Calculated properties

When neutral antisite zirconium on the hafnium sublattice (Zr$_\text{Hf}$) in trigonal Zr$_{2}$HfS$_{6}$ in P$\bar{3}$m1 (supercell size: 36 atoms, reference: pure elements) is calculated with optB88-vdW (remark: doubtful: it includes the strain energy of another functional's geometry), the defect formation energy is -0.20 eV.
We ran r2SCAN on neutral antisite mercury on the selenium sublattice (Hg$_\text{Se}$) (next to 1 Hg and 3 Zn) in rhombohedral ZnHg$_{3}$Se$_{2}$Te$_{2}$ in R3m (supercell size: 32 atoms, reference: pure elements) and found that its defect formation energy is 2.45 eV.
When a neutral zinc monovacancy (V$_\text{Zn}$) (site 2 of 4) in monoclinic Zn$_{12}$CoMg in C2/m (supercell size: 28 atoms, reference: pure elements) is calculated with PET-OMat-S (machine-learned potential), the defect formation energy is 0.32 eV.
When neutral antisite hafnium on the silver sublattice (Hf$_\text{Ag}$) in tetragonal AgRh$_{2}$Hf in P4/mmm (supercell size: 32 atoms, reference: pure elements) is calculated with r²SCAN+SOC, the defect formation energy is -2.22 eV.
When a neutral Sc-on-Y antisite in YScSe2 in P-3m1 (36-atom cell, from the pure elements) is calculated with PBEsol, the defect formation energy is 0.37 eV.
When a neutral Ga vacancy (site 2 of 4) in Ga4N3As in Pmn21 (32-atom cell, from the pure elements) is calculated with LDA (remark: doubtful: it includes the strain energy of another functional's geometry), the defect formation energy is 4.58 eV.
When a neutral O vacancy in K2NbRuO6 in Fm-3m (30-atom cell, from the pure elements) is calculated with MACE-MPA-0 (machine-learned potential), the defect formation energy is 2.78 eV.
We ran HSE06 on neutral antisite zinc on the silver sublattice (Zn$_\text{Ag}$) in rhombohedral Zn$_{2}$AgBa in R$\bar{3}$m (supercell size: 32 atoms, reference: pure elements) (remark: doubtful: it includes the strain energy of another functional's geometry) and found that its defect formation energy is -0.05 eV.
When a neutral N vacancy (next to 2 Ge and 2 Sn) in Sn2Ge3SiN8 in Imm2 (28-atom cell, from the pure elements) is calculated with rVV10 (remark: doubtful: it includes the strain energy of another functional's geometry), the defect formation energy is 1.18 eV.
When a neutral nitrogen monovacancy (V$_\text{N}$) (site 8 of 8) in trigonal Al$_{3}$Ga$_{4}$InN$_{8}$ in P3m1 (supercell size: 48 atoms, reference: pure elements) is calculated with WC (remark: doubtful: it includes the strain energy of another functional's geometry), the defect formation energy is 5.35 eV.
When a neutral strontium monovacancy (V$_\text{Sr}$) in orthorhombic ZnMg$_{4}$Sr in Pmma (supercell size: 48 atoms, reference: pure elements) is calculated with PET-MAD-S 1.6 (machine-learned potential), the defect formation energy is 2.09 eV.
When a neutral strontium monovacancy (V$_\text{Sr}$) (site 3 of 3) in monoclinic Bi$_{2}$Sr$_{4}$O in P2$_{1}$/m (supercell size: 28 atoms, reference: pure elements) is calculated with HSE06, the defect formation energy is 3.14 eV.
We ran r2SCAN on a neutral iron monovacancy (V$_\text{Fe}$) in tetragonal ZnFeTa$_{4}$ in P4/mcc (supercell size: 24 atoms, reference: pure elements) and found that its defect formation energy is 2.05 eV.
When a neutral platinum monovacancy (V$_\text{Pt}$) in monoclinic PtIr$_{3}$Ge$_{4}$ in Pm (supercell size: 32 atoms, reference: pure elements) is calculated with BLYP (remark: doubtful: it includes the strain energy of another functional's geometry), the defect formation energy is 0.27 eV.
When neutral hydrogen in an interstitial position (H$_\text{i}$) in rhombohedral Ir$_{2}$RuY$_{4}$ in R$\bar{3}$m (supercell size: 28 atoms, reference: pure elements) is calculated with r2SCAN, the defect formation energy is -0.72 eV.
When a neutral phosphorus monovacancy (V$_\text{P}$) in tetragonal Ir$_{5}$ZrP in P4/mmm (supercell size: 28 atoms, reference: pure elements) is calculated with PBEsol, the defect formation energy is 5.07 eV.